Simulation summary

DFT (r2SCAN) run on Hf₂N₆Ti₃V (space group Cm, monoclinic), +1% uniaxial strain along [001] finished: electronic density of states near the Fermi level (within about 0.4 eV) = 0.389 states/eV per atom, total energy per atom referenced to zero strain = 1.340 meV per atom, σ_uniaxial (tensile > 0) = 4.257 GPa
DFT (PBE) run on InMo₃Se₃ (space group P6₃/m, hexagonal), -3% uniaxial strain along [11-20] finished: volume = 22.7 Å3/atom